KRb3As2O5 (space group Cm, monoclinic) by r²SCAN => hole mass (at 16° from [10−1]) 6.5 m_e, hole mass (at 2° from [101]) 8.4 m_e, hole mass (along b) 11 m_e
AgPtF6 (space group P-1) by r²SCAN => hole mass (at 25° from the normal to the ab plane) 2.3 m_e, hole mass (at 31° from the normal to the bc plane) 3.6 m_e, hole mass (at 30° from a) 4.2 m_e
bismuth aluminum chloride (Bi5Al3Cl12) (space group R-3c, rhombohedral) by r2SCAN+rVV10 => hole mass (in the ab plane) 11 m_e, hole mass (along c) 4.3 m_e
SrAu2S4O16 (space group Fddd, orthorhombic) by r²SCAN => hole mass (along b) 3.2 m_e, hole mass (along a) 5.8 m_e, hole mass (along c) 33 m_e
barium zirconium bromide (BaZrBr6) (space group C2/m, monoclinic) by r2SCAN+rVV10 => hole mass (along b) 0.91 m_e, hole mass (at 18° from the normal to the ab plane) 3.3 m_e, hole mass (at 18° from a) 6.3 m_e
GeSiAsP (space group P3m1, trigonal) by r2SCAN+rVV10 => hole mass (in the ab plane) 1.1 m_e, hole mass (along c) 0.14 m_e
sodium cadmium phosphide (NaCdP) (space group Pnma, orthorhombic) by r²SCAN => hole mass (along b) 0.33 m_e, hole mass (along c) 1.0 m_e, hole mass (along a) 1.1 m_e
C2H10MgN8O4 (space group P21/c) by r2SCAN+rVV10 => hole mass (along c) 2.4 m_e, hole mass (normal to the bc plane) 39 m_e
copper cobalt oxide (CuCo2O4) (space group I4_1/amd, tetragonal) by r2SCAN+U => hole mass (in the ab plane) 2.8 m_e, hole mass (along c) 7.4 m_e
gadolinium indium oxide (GdInO3) (space group Pnma, orthorhombic) by r²SCAN => hole mass (along a) 0.79 m_e, hole mass (along c) 1.6 m_e, hole mass (along b) 3.4 m_e
InSI (space group P2_1/c, monoclinic) by r2SCAN+rVV10 => hole mass (at 8° from [10−1]) 1.1 m_e, hole mass (along b) 2.1 m_e, hole mass (at 6° from [101]) 3.8 m_e
YSBr (space group Pmmn, orthorhombic) by r2SCAN+rVV10 => hole mass (along b) 0.27 m_e, hole mass (along a) 1.0 m_e, hole mass (along c) 15 m_e
C20H14O4 (space group P-1, triclinic) by r2SCAN+rVV10 => hole mass (at 10° from a) 21 m_e, hole mass (at 5° from b) 28 m_e
sinhalite (AlMgBO4) by r²SCAN => hole mass (along c) 1.8 m_e, hole mass (along b) 3.1 m_e, hole mass (along a) 20 m_e
LaP5O14 (space group P21/c) by r²SCAN => hole mass (at 10° from c) 19 m_e, hole mass (along b) 25 m_e, hole mass (at 10° from the normal to the bc plane) 37 m_e
rubidium strontium scandium fluoride (RbSrScF6) (space group Imma, orthorhombic) by r²SCAN => hole mass (along b) 2.3 m_e
sodium lanthanum technetium oxide (NaLaTc2O8) (space group I-4, tetragonal) by r²SCAN => hole mass (in the ab plane) 11 m_e, hole mass (along c) 49 m_e
KYbC2O6 (space group C2/c, monoclinic) by r²SCAN => hole mass (along b) 1.4 m_e, hole mass (at 14° from the normal to the bc plane) 2.5 m_e, hole mass (at 14° from c) 23 m_e
V5Sb(PO4)6 (space group P1) by r2SCAN+U => hole mass (at 12° from [011]) 16 m_e, hole mass (at 14° from [01−1]) 48 m_e
C20H18N4NiO6 (space group P-1, triclinic) by r2SCAN+rVV10 => hole mass (at 6° from [1−10]) 2.7 m_e, hole mass (at 13° from [111]) 21 m_e, hole mass (at 16° from [11−1]) 48 m_e
C3H9N3O3 (space group P-1, triclinic) by r2SCAN+rVV10 => hole mass (at 2° from [110]) 9.0 m_e, hole mass (at 3° from [1−10]) 16 m_e
InTaTeO5(TeO3) (space group Pca21) by r²SCAN => hole mass (along c) 1.3 m_e, hole mass (along a) 1.6 m_e
FeZn4Cu10Ge5S20 (space group C2, monoclinic) by r²SCAN => hole mass (at 9° from the normal to the bc plane) 0.93 m_e, hole mass (along b) 1.0 m_e, hole mass (at 9° from c) 1.2 m_e
thallium iron bromide (Tl2Fe2Br7) (space group Cm, monoclinic) by r2SCAN+U+rVV10 => hole mass (at 2° from a) 2.8 m_e, hole mass (along b) 4.6 m_e, hole mass (at 2° from the normal to the ab plane) 9.3 m_e